compound, case, theory, remark, result
cubic RbHgF3(110) on monoclinic SrNb2O6(010), -, r2SCAN+rVV10, -, work of separation W_sep 1.23 J m⁻²; shortest film–substrate distance 2.09 Å; potential step due to the interface dipole -0.41 eV
tetragonal TiAl3(101) on cubic BaS(100), -, r2SCAN+rVV10, -, shortest film–substrate distance 2.37 Å; potential step due to the interface dipole 1.91 eV
Nb substituting for Ni at the NiSi(010)/Si(001) interface, 1.69×10¹⁴/cm², DFT-HSE06, a lone dopant may differ; an idealized interface; the same calculation in r2SCAN failed its lab check, "electron SBH 0.73 eV; Schottky barrier height to p-type material, φ_Bp 0.42 eV"
cubic VFeSb(110) grown on monoclinic Sb2AsS2(20-1), -, r2SCAN+rVV10 with HSE06 band edges, -, valence band offset ΔE_v (positive if lower in Sb2AsS2) -0.47 eV; conduction band offset ΔE_c (positive if lower in Sb2AsS2) 0.37 eV
Al-terminated Ti2AlC(0001)–Sr(001) interface, -, r2SCAN+rVV10, -, work of separation W_sep 1.12 J m⁻²; adhesion energy W_ad (capped at twice the metal's surface energy) 0.84 J m⁻²; wetting angle 0 deg; equilibrium interfacial distance d_0 2.71 Å
1L-PtSTe/1L-MoS2, -, r2SCAN+rVV10 with HSE06 band edges, -, conduction band offset ΔE_c (positive if lower in MoS2) 0.290 eV
"ZnxMg1−xTe (x = 0.1875)/Hg0.375Mg0.625S0.125Te0.875 interface, strained to Zn0.1875Mg0.8125Te (001)", -, HSE06+SOC, -, conduction band offset ΔE_c (positive if lower in Zn0.1875Mg0.8125Te) -1.023 eV; valence band offset ΔE_v (positive if lower in Hg0.375Mg0.625S0.125Te0.875) -0.321 eV; theoretical band gap E_g of Zn0.1875Mg0.8125Te 2.744 eV; theoretical band gap E_g of Hg0.375Mg0.625S0.125Te0.875 1.399 eV
Cd3Pd on amorphous HfO2, -, DFT-r2SCAN, a learned potential made the glass; this method failed a lab check: effective work function on HfO₂, effective work function 3.859 eV
1L-GeSe on a Nb2CS2 electrode, -, r2SCAN+rVV10, -, unrelaxed separation energy per unit area 0.399 J m⁻²; monolayer–substrate separation 3.103 Å; contact work function 5.798 eV; vacuum level with the sheet relative to that without it -0.663 eV
NbRh3 on AlN(000-1), -, r2SCAN with HSE06 band edges, this method failed its lab check, electron injection barrier 2.43 eV; hole injection barrier 3.18 eV
substitutional P on Ge or Si sites at the Ge/Si(111) interface, 1.95×10¹⁴/cm², DFT-r2SCAN, -, E_seg (from bulk Si) 0.02 eV; E_seg (from bulk Ge) -0.33 eV; impurity energy in bulk germanium relative to bulk silicon 0.35 eV
cubic LaSn3(100) on NaCl-type GdSb(100), -, r2SCAN+rVV10, -, work of separation W_sep 1.06 J m⁻²; shortest film–substrate distance 3.12 Å; ΔΦ (LaSn3 relative to GdSb) -0.83 eV